DFT results

## aqueous cleavage of the Si-O bond of Si(OSi(OH)3)(OH)2-OSi(OH)3 (a cluster model of SiO2) by F⁻, 3 further explicit waters, etchant at 1 mol/L, associative path
ωB97M-V/C-PCM//B3LYP-D4 results
remark: this method missed its lab check
free energy of the pre-reaction complex with respect to the isolated reactants at 25 °C: -18.9 kJ mol⁻¹
activation free energy from the separated reactants to the first transition state (Si–F bond formation) at 25 °C: 18.0 kJ mol⁻¹
Gibbs energy of the addition intermediate at 25 °C measured from the isolated reactants: -6.3 kJ mol⁻¹
ΔG of TS2 vs. separated reactants (Si–O cleavage, 25 °C): 32.5 kJ mol⁻¹
Gibbs free energy of the product complex relative to the separated reactants at 25 °C: 6.1 kJ mol⁻¹

## the aqueous cleavage of the W-O bond of WO2(OH)-OWO2OH (a cluster model of WO3) by acid hydrolysis with H3O⁺, 3 further explicit waters, etchant at 1 mol/L, hydrolysis
r2SCAN-D4/SMD//B3LYP-D4 results
remark: this method missed its lab check; probably too high, as the hydronium must stay beside the bond; includes the metal's uptake of water; the metal may hold too few waters; forms with a further bridge, which can be much lower, were left out
free energy of the pre-reaction complex with respect to the isolated reactants at 25 °C: -6.1 kJ mol⁻¹
Gibbs energy of activation Δ‡G from separated reactants (tungsten–oxygen bond cleavage, T = 25 °C): 44.9 kJ mol⁻¹
Gibbs free energy of the product complex relative to the separated reactants at 25 °C: 27.9 kJ mol⁻¹

## the aqueous cleavage of the Sn-O bond of Sn(OH)3-OIn(OH)2(H2O) (a cluster model of an oxide of In, Ga, Zn or Sn, such as IGZO or ITO) by OH⁻, 3 further explicit waters, etchant at 1 mol/L, hydrolysis
PBE0-D3(BJ)/SMD//B3LYP-D4 results
remark: this method missed its lab check; includes the metal's uptake of water; the metal may hold too few waters; forms with a further bridge, which can be much lower, were left out
free energy of the pre-reaction complex with respect to the isolated reactants at 25 °C: -104.6 kJ mol⁻¹
Gibbs energy of activation Δ‡G from separated reactants (tin–oxygen bond cleavage, T = 25 °C): -66.5 kJ mol⁻¹
Gibbs free energy of the product complex relative to the separated reactants at 25 °C: -70.7 kJ mol⁻¹

## silicon nitride Si-N scission by HF2⁻ with NH4⁺ (aqueous, cluster model Si(NHSiH3)3-NH2), 3 further explicit waters, etchant at 1 mol/L, its parts already together, associative path
ωB97M-V/C-PCM//B3LYP-D4 results
remark: this method missed its lab check
free energy of the pre-reaction complex with respect to the isolated reactants at 25 °C: 13.7 kJ mol⁻¹
activation free energy from the separated reactants to the first transition state (Si–F bond formation) at 25 °C: 38.3 kJ mol⁻¹
Gibbs energy of the addition intermediate at 25 °C measured from the isolated reactants: -17.6 kJ mol⁻¹
ΔG of TS2 vs. separated reactants (Si–N cleavage, 25 °C): -1.3 kJ mol⁻¹
Gibbs free energy of the product complex relative to the separated reactants at 25 °C: -26.8 kJ mol⁻¹

## aqueous cleavage of the Si-C bond of Si(OH)3-CH2Cl (a cluster model of a low-k film, as made or after a plasma) by OH⁻, 3 further explicit waters, etchant at 1 mol/L, associative path
DLPNO-CCSD(T)/CBS//B3LYP-D4 plus ωB97M-V/SMD solvation results
remark: this method missed its lab check
free energy of the pre-reaction complex with respect to the isolated reactants at 25 °C: -14.5 kJ mol⁻¹
Gibbs free energy of the first transition state (Si-O bond formation and H transfer) relative to the separated reactants at 25 °C: 44.2 kJ mol⁻¹
Gibbs energy of the addition intermediate at 25 °C measured from the isolated reactants: 8.8 kJ mol⁻¹
Gibbs free energy of TS2 (Si–C bond cleavage with H transfer) relative to the separated reactants at 25 °C: 79.1 kJ mol⁻¹
Gibbs free energy of the product complex relative to the separated reactants at 25 °C: -110.5 kJ mol⁻¹

## aqueous-phase reaction in which peroxyacetic acid oxidizes the Si–H bond of the silicon model cluster Si(SiH3)F2–H, 3 further explicit waters, etchant at 1 mol/L, multistep oxidation
ωB97M-V/C-PCM//B3LYP-D4 results
remark: this method missed its lab check
free energy of the pre-reaction complex with respect to the isolated reactants at 25 °C: 26.9 kJ mol⁻¹
Gibbs free energy of the first transition state (Si-O bond formation and H transfer) relative to the separated reactants at 25 °C: 35.9 kJ mol⁻¹
Gibbs energy of the addition intermediate at 25 °C measured from the isolated reactants: 44.1 kJ mol⁻¹
Gibbs free energy of TS2 (H–O formation, Si–H and O–O cleavage, H transfer) relative to the separated reactants at 25 °C: 85.7 kJ mol⁻¹
Gibbs free energy of the product complex relative to the separated reactants at 25 °C: -436.8 kJ mol⁻¹

## aqueous GeH2(SiH3)-SiH3 + F⁻ reaction (Ge–Si cleavage, SiGe cluster model), 3 further explicit waters, etchant at 1 mol/L, direct path with no adduct
LC-ωPBE-D3(BJ)/SMD//B3LYP-D4 results
remark: this method missed its lab check
free energy of the pre-reaction complex with respect to the isolated reactants at 25 °C: 37.0 kJ mol⁻¹
Gibbs energy of the first transition state relative to the separated reactants (Ge-F forms, Ge-O forms and Ge-Si breaks, 25 °C): 187.6 kJ/mol
ΔG(INT) relative to isolated reactants (bond cleaved, new group on central atom, T = 25 °C): 183.0 kJ mol⁻¹
ΔG‡(TS2, H transfer) measured from the separated reactants at 25 °C: 180.1 kJ mol⁻¹
Gibbs free energy of the product complex relative to the separated reactants at 25 °C: 66.1 kJ mol⁻¹

## the aqueous cleavage of the Si-Ge bond of SiH2(GeH3)-GeH3 (a cluster model of SiGe) by acid hydrolysis with H3O⁺, 3 further explicit waters, etchant at 1 mol/L, direct path with no adduct
ωB97M-V/C-PCM//B3LYP-D4 results
remark: this method missed its lab check; probably too high, as the hydronium must stay beside the bond
free energy of the pre-reaction complex with respect to the isolated reactants at 25 °C: 55.6 kJ mol⁻¹
Gibbs free energy of the transition state (Si–O formation, Si–Ge cleavage, 2 H transfers) relative to the separated reactants at 25 °C: 187.7 kJ mol⁻¹
Gibbs free energy of the product complex relative to the separated reactants at 25 °C: 9.1 kJ mol⁻¹

## scission of the silicon–oxygen bond in Si(OH)3-OGe(OH)3 (a molecular model for the oxide of SiGe) by H3PO4 in water, 3 further explicit waters, etchant at 1 mol/L, associative path
PBE0-D3(BJ)/SMD//B3LYP-D4 results
remark: this method missed its lab check
free energy of the pre-reaction complex with respect to the isolated reactants at 25 °C: 0.5 kJ mol⁻¹
activation free energy from the separated reactants to the first transition state (Si–O bond formation) at 25 °C: 57.9 kJ mol⁻¹
Gibbs energy of the addition intermediate at 25 °C measured from the isolated reactants: 41.4 kJ mol⁻¹
G(TS2) − G(separated reactants) for Si–O bond breaking with H transfer at 25 °C: 52.7 kJ mol⁻¹
Gibbs free energy of the product complex relative to the separated reactants at 25 °C: 7.8 kJ mol⁻¹

## aqueous cleavage of the Si-O bond of Si(CH=CH2)(OH)2-OSiH3 (a cluster model of a low-k film or a silane's monolayer) by acid hydrolysis with H3O⁺, 3 further explicit waters, etchant at 1 mol/L, associative path
LC-ωPBE-D3(BJ)/SMD//B3LYP-D4 results
remark: this method missed its lab check; probably too high, as the hydronium must stay beside the bond
free energy of the pre-reaction complex with respect to the isolated reactants at 25 °C: 35.9 kJ mol⁻¹
first transition-state Gibbs energy referenced to infinitely separated reactants (silicon–oxygen bond formation and 2 hydrogen transfers, 25 °C): 86.3 kJ mol⁻¹
Gibbs energy of the addition intermediate at 25 °C measured from the isolated reactants: 83.6 kJ mol⁻¹
Gibbs free energy of the product complex relative to the separated reactants at 25 °C: 50.4 kJ mol⁻¹

## the aqueous cleavage of the In-N bond of [In(OH)3-NH2]⁻ (a cluster model of InN in an alkali) by water, 3 further explicit waters, in pure water, hydrolysis
ωB97M-V/C-PCM//B3LYP-D4 results
remark: this method missed its lab check; includes the metal's uptake of water; the metal may hold too few waters
free energy of the pre-reaction complex with respect to the isolated reactants at 25 °C: -58.4 kJ mol⁻¹
Gibbs energy of activation Δ‡G from separated reactants (indium–nitrogen bond cleavage, T = 25 °C): -33.7 kJ mol⁻¹
Gibbs free energy of the product complex relative to the separated reactants at 25 °C: -36.9 kJ mol⁻¹

## aqueous B(OH)2-OB(OH)2 + F⁻ reaction (B–O cleavage, B2O3 cluster model), 3 further explicit waters, etchant at 1 mol/L, associative path
DLPNO-CCSD(T)/CBS//B3LYP-D4 plus ωB97M-V/SMD solvation results
remark: this method missed its lab check
free energy of the pre-reaction complex with respect to the isolated reactants at 25 °C: 15.6 kJ mol⁻¹
activation free energy from the separated reactants to the first transition state (B–F bond formation) at 25 °C: 35.2 kJ mol⁻¹
Gibbs energy of the addition intermediate at 25 °C measured from the isolated reactants: 5.5 kJ mol⁻¹
ΔG of TS2 vs. separated reactants (B–O cleavage, 25 °C): 70.1 kJ mol⁻¹
Gibbs free energy of the product complex relative to the separated reactants at 25 °C: 6.1 kJ mol⁻¹

## the aqueous cleavage of the Si-O bond of Si(CH3)3-OSiH3 (a cluster model of a low-k organosilicate) by F⁻, 3 further explicit waters, etchant at 1 mol/L, associative path
LC-ωPBE-D3(BJ)/SMD//B3LYP-D4 results
remark: this method missed its lab check
free energy of the pre-reaction complex with respect to the isolated reactants at 25 °C: 38.0 kJ mol⁻¹
activation free energy from the separated reactants to the first transition state (Si–F bond formation) at 25 °C: 97.0 kJ mol⁻¹
Gibbs energy of the addition intermediate at 25 °C measured from the isolated reactants: 87.5 kJ mol⁻¹
ΔG of TS2 vs. separated reactants (Si–O cleavage, 25 °C): 94.8 kJ mol⁻¹
Gibbs free energy of the product complex relative to the separated reactants at 25 °C: 62.8 kJ mol⁻¹

## Si–N bond cleavage by H3PO4 together with H3O⁺ in the silicon nitride cluster model Si(NH2)2F-NHSiH3 in aqueous solution, 3 further explicit waters, etchant at 1 mol/L, its parts already together, associative path
PBE0-D3(BJ)/SMD//B3LYP-D4 results
remark: this method missed its lab check
free energy of the pre-reaction complex with respect to the isolated reactants at 25 °C: -24.9 kJ mol⁻¹
Gibbs free energy at 25 °C of adduct intermediate Int1 referenced to the infinitely separated reactants: -52.0 kJ mol⁻¹
ΔG(separated reactants → TS2) at 25 °C with 3 H transfers in TS2: -50.0 kJ mol⁻¹
ΔG of the second intermediate vs. separated reactants (adduct, 25 °C): -88.1 kJ mol⁻¹
free-energy change at 25 °C on going from the isolated reactants to the third transition state (formation of the Si-O bond): -39.0 kJ mol⁻¹
ΔG(separated reactants → adduct IM3) at 25 °C: -82.7 kJ mol⁻¹

## the aqueous cleavage of the Si-Ge bond of Si(GeH3)(OH)2-GeH3 (a cluster model of SiGe) by water (helped by HF), 3 further explicit waters, etchant at 1 mol/L, direct path with no adduct
PBE0-D3(BJ)/SMD//B3LYP-D4 results
remark: this method missed its lab check
free energy of the pre-reaction complex with respect to the isolated reactants at 25 °C: 18.0 kJ mol⁻¹
ΔG_TS1 vs. isolated reactants (Si-O forms, Si-Ge breaks, H transfer, 25 °C): 81.5 kJ mol⁻¹
ΔG(INT) relative to isolated reactants (bond cleaved, new group on central atom, T = 25 °C): 69.8 kJ mol⁻¹
Gibbs free energy of the product complex relative to the separated reactants at 25 °C: -57.6 kJ mol⁻¹

## acid hydrolysis of the Mo–O bond in the MoO3 cluster model MoO2(OH)-OMoO2OH by aqueous H3O⁺, 3 further explicit waters, etchant at 1 mol/L, hydrolysis
ωB97M-V/SMD//B3LYP-D4 results
remark: this method missed its lab check; probably too high, as the hydronium must stay beside the bond; includes the metal's uptake of water; the metal may hold too few waters; forms with a further bridge, which can be much lower, were left out
free energy of the pre-reaction complex with respect to the isolated reactants at 25 °C: 37.4 kJ mol⁻¹
Gibbs free energy of the product complex relative to the separated reactants at 25 °C: 59.8 kJ mol⁻¹

## Si-O bond breaking by NH2O⁻ in the water-solvated Si(CH3)3-OSiH3 cluster model of a low-permittivity organosilicate, 3 further explicit waters, etchant at 1 mol/L, associative path
r2SCAN-D4/SMD//B3LYP-D4 results
remark: this method missed its lab check
free energy of the pre-reaction complex with respect to the isolated reactants at 25 °C: 30.8 kJ mol⁻¹
activation free energy from the separated reactants to the first transition state (Si–O bond formation) at 25 °C: 47.8 kJ mol⁻¹
Gibbs energy of the addition intermediate at 25 °C measured from the isolated reactants: 44.3 kJ mol⁻¹
ΔG of TS2 vs. separated reactants (Si–O cleavage, 25 °C): 59.9 kJ mol⁻¹
Gibbs free energy of the product complex relative to the separated reactants at 25 °C: 8.6 kJ mol⁻¹

## Ge-H bond oxidation by aqueous HO2⁻ (SiGe cluster model Ge(SiH3)F2-H), 3 further explicit waters, etchant at 1 mol/L, multistep oxidation
PBE0-D3(BJ)/SMD//B3LYP-D4 results
remark: this method missed its lab check
free energy of the pre-reaction complex with respect to the isolated reactants at 25 °C: 17.1 kJ mol⁻¹
Gibbs energy of the addition intermediate at 25 °C measured from the isolated reactants: -25.6 kJ mol⁻¹
Gibbs energy at 25 °C of the 2nd TS (forming bond H–O, breaking bonds Ge–H and O–O) minus that of the separated reactants: 66.6 kJ mol⁻¹
Gibbs free energy of the product complex relative to the separated reactants at 25 °C: -423.0 kJ mol⁻¹

## the aqueous cleavage of the Si-O bond of Si(NH2)3-OSiH3 (a cluster model of silicon oxynitride) by H3PO4, 3 further explicit waters, etchant at 1 mol/L, associative path
r2SCAN-D4/SMD//B3LYP-D4 results
remark: this method missed its lab check
free energy of the pre-reaction complex with respect to the isolated reactants at 25 °C: -19.1 kJ mol⁻¹
activation free energy from the separated reactants to the first transition state (Si–O bond formation) at 25 °C: -2.4 kJ mol⁻¹
Gibbs free energy at 25 °C of adduct intermediate Int1 referenced to the infinitely separated reactants: -34.8 kJ mol⁻¹
ΔG of the second intermediate vs. separated reactants (adduct, 25 °C): 3.8 kJ mol⁻¹
Gibbs free energy of TS3 (Si-O bond cleavage) relative to the separated reactants at 25 °C: 14.2 kJ mol⁻¹
Gibbs free energy of the product complex relative to the separated reactants at 25 °C: -18.0 kJ mol⁻¹

## the aqueous cleavage of the Si-H bond of Si(GeH3)2(OH)-H (a cluster model of SiGe) by OH⁻, 3 further explicit waters, etchant at 1 mol/L, associative path
LC-ωPBE-D3(BJ)/SMD//B3LYP-D4 results
remark: this method missed its lab check
free energy of the pre-reaction complex with respect to the isolated reactants at 25 °C: -11.0 kJ mol⁻¹
first transition-state Gibbs energy referenced to infinitely separated reactants (silicon–oxygen bond formation and 2 hydrogen transfers, 25 °C): 50.5 kJ mol⁻¹
Gibbs free energy at 25 °C of adduct intermediate Int1 referenced to the infinitely separated reactants: 16.6 kJ mol⁻¹
ΔG of TS2 vs. separated reactants (Si–H cleavage, 25 °C): 51.6 kJ mol⁻¹
Gibbs free energy of the second intermediate (bond cleaved, new group on the central atom) relative to the separated reactants at 25 °C: 33.2 kJ mol⁻¹
Gibbs free energy of the product complex relative to the separated reactants at 25 °C: -75.4 kJ mol⁻¹

## aqueous Sn(OH)3-OSn(OH)3 + NH3 reaction (Sn–O cleavage, SnO2 cluster model), 3 further explicit waters, etchant at 1 mol/L, a path on which the metal first binds the new group
ωB97M-V/SMD//B3LYP-D4 results
remark: this method missed its lab check; includes the metal's uptake of water; the metal may hold too few waters; forms with a further bridge, which can be much lower, were left out
free energy of the pre-reaction complex with respect to the isolated reactants at 25 °C: -95.4 kJ mol⁻¹
activation free energy from the separated reactants to the first transition state (Sn–N bond formation) at 25 °C: -55.8 kJ mol⁻¹
relative free energy of the pre-cleavage intermediate carrying a new non-aqua ligand on the metal (25 °C, sum of isolated reactants set to zero): -124.7 kJ mol⁻¹
ΔG of TS2 vs. separated reactants (Sn–O cleavage, 25 °C): -69.1 kJ mol⁻¹
Gibbs free energy of the product complex relative to the separated reactants at 25 °C: -73.1 kJ mol⁻¹

## aqueous cleavage of the Sn-O bond of Sn(OH)3-OSn(OH)2CH3 (a cluster model of a tin-oxo resist) by OH⁻, 3 further explicit waters, etchant at 1 mol/L, hydrolysis
LC-ωPBE-D3(BJ)/SMD//B3LYP-D4 results
remark: this method missed its lab check; includes the metal's uptake of water; the metal may hold too few waters; forms with a further bridge, which can be much lower, were left out
free energy of the pre-reaction complex with respect to the isolated reactants at 25 °C: -69.7 kJ mol⁻¹
Gibbs energy of activation Δ‡G from separated reactants (tin–oxygen bond cleavage, T = 25 °C): -43.5 kJ mol⁻¹
Gibbs free energy of the product complex relative to the separated reactants at 25 °C: -57.3 kJ mol⁻¹

## OH⁻-mediated Si–N bond breaking in the Si(NH2)2F-NHSiH3 cluster model of silicon nitride in water, 1 further explicit water, etchant at 1 mol/L, associative path
r2SCAN-D4/SMD//B3LYP-D4 results
remark: this method missed its lab check; with so few waters the separated reactants lie too high, so the etchant seems too reactive
free energy of the pre-reaction complex with respect to the isolated reactants at 25 °C: 13.6 kJ mol⁻¹
activation free energy from the separated reactants to the first transition state (Si–O bond formation) at 25 °C: 36.5 kJ mol⁻¹
Gibbs free energy at 25 °C of adduct intermediate Int1 referenced to the infinitely separated reactants: -25.4 kJ mol⁻¹
ΔG of the second intermediate vs. separated reactants (adduct, 25 °C): 12.2 kJ mol⁻¹
Gibbs free energy of the product complex relative to the separated reactants at 25 °C: -43.3 kJ mol⁻¹

## aqueous cleavage of the Ge-S bond of Ge(OH)3-SGeH3 (a cluster model of sulfur-passivated germanium) by acid hydrolysis with H3O⁺, 3 further explicit waters, etchant at 1 mol/L, associative path
r2SCAN-D4/SMD//B3LYP-D4 results
remark: this method missed its lab check; probably too high, as the hydronium must stay beside the bond
free energy of the pre-reaction complex with respect to the isolated reactants at 25 °C: 20.0 kJ mol⁻¹
first transition-state Gibbs energy referenced to infinitely separated reactants (germanium–oxygen bond formation and 2 hydrogen transfers, 25 °C): 88.2 kJ mol⁻¹
Gibbs energy of the addition intermediate at 25 °C measured from the isolated reactants: 80.4 kJ mol⁻¹
G(TS2) − G(separated reactants) for Ge–S bond breaking with H transfer at 25 °C: 80.0 kJ mol⁻¹
Gibbs free energy of the product complex relative to the separated reactants at 25 °C: 50.9 kJ mol⁻¹